Computed values

crystal, symmetry, case, method, remark, result, lab value
Ga2Y2Sc3N7, "R3m, No. 160", at 3 GPa, DFT (PBEsol), -, volume 11.4 Å³ per atom, -
SnSeTe, "I212121, No. 24", -, hybrid DFT (HSE06), -, computed smallest direct gap 2.002 eV; median energy of the optical transitions 4.964 eV, -
NiFe7, "Fm-3m, No. 225", -, HSE12s, not the ground state, density of states within about 0.2 eV of the Fermi level 0.419 states/eV per atom; spin polarisation near the Fermi level -50.48 %; largest spin moment on one atom 3.385 μB, -
MgHg3CdSe5, "Imm2, No. 44", at 3 GPa, DFT (PBEsol), -, volume 26.8 Å³ per atom, -
AgNi3Al4, "P-4m2, No. 115", -, MACE-MPA-0 (machine-learned potential), without LO-TO splitting, highest zone-center phonon 392 cm⁻¹, -
Sn6H18F2N2Pd, C2/m, -, r2SCAN+rVV10+SOC, doubtful, hole mass (harmonic mean over directions) 5.691 m_e, -
ScNaSe2, "P3m1, No. 156", on the lattice of CuScSe2, DFT (r2SCAN), -, electron effective mass 1.20 electron masses, -
Al2CuRu3, "P3m1, No. 156", -, DFT (r2SCAN), -, elastic constant C33 408.5 GPa; elastic constant C44 64.29 GPa; Poisson's ratio (Hill average) 0.318; longitudinal speed of sound in a polycrystal 6.149 km/s; transverse speed of sound in a polycrystal 3.177 km/s; elastic Debye temperature 444.5 K, -
Al2GaIn3As6, "Cm, No. 8", +1.2% biaxial strain in the (001) plane, SevenNet-l3i5 (machine-learned potential), -, "energy relative to the unstrained cell 2.123 meV/atom; mean in-plane stress, positive in tension 1.061 GPa", -
V6C3O, "R3, No. 146", -, DFT (PBEsol), -, computed band gap 0.00 eV, -
Cu2MgSiS4, "I-42m, No. 121", -, DFT (r2SCAN), -, lowest optical phonon at the zone centre (negative if imaginary) 81.80 cm⁻¹, -
GaCoGe, "P4/nmm, No. 129", -1.2% biaxial strain in the (001) plane, DFT (LDA), doubtful, volume 13.4 Å³ per atom, -
Pb4SSe3, "Cmmm, No. 65", -, r2SCAN+rVV10, -, volume 28.3 Å³ per atom, -
CaRbSbBr6, "P-31m, No. 162", -, DFT (r2SCAN), -, volume 38.0 Å³ per atom, -
TiFe2Al, P4/mmm, -2.25% biaxial strain in the (100) plane, PET-OMat-S (machine-learned potential), -, "energy relative to the unstrained cell 12.67 meV/atom; mean in-plane stress, positive in tension -7.512 GPa", -
tetragonal MoFeSr2O6, "I4/mmm, No. 139", -, hybrid DFT (HSE06), doubtful, magnetic moment 0.40 μB per atom, "saturation moment per atom = 0.3 μB (double perovskite, polycrystal, reduced by Fe/Mo antisite disorder)"
ZnMg4Te5, "R3m, No. 160", -, DFT (PBEsol), -, electron effective mass 0.15 electron masses, -
BaFBr, P4/nmm, on the lattice of BaFCl, DFT (PBEsol), -, mean distance to the nearest neighbour 2.798 Å; mean distance from the Br site to its 9 nearest neighbours 3.292 Å, -
Sc6TeS4, C2/m, -, DFT (r2SCAN), -, lattice constant a 6.313 Å; lattice constant b 11.55 Å; lattice constant c 6.358 Å; density 3.978 g/cm³; mean distance to the nearest neighbour 2.595 Å; β of the conventional cell 108.8 °, -
Zr3SiP, "Cmcm, No. 63", -, DFT (r2SCAN), -, volume 19.9 Å³ per atom, -
TiPb4Ba2O8, "I4/mmm, No. 139", -, LDA+U, -, computed smallest direct gap 0.477 eV, -
AlCuNi2, "P2/m, No. 10", -, OFR2, doubtful, mean Fermi velocity 3.165 10⁵ m/s, -
Zn3Co2Mn, "Cmmm, No. 65", +0.5% biaxial strain in the (001) plane, DFT (PBEsol), -, longest distance from Co to its first shell of neighbours 2.578 Å; strain normal to the (001) plane -0.709 %, -
In2Se3, "R-3m, No. 166", on the lattice of In2S3, vdW-DF, -, density of states within about 0.2 eV of the Fermi level 0.142 states/eV per atom, -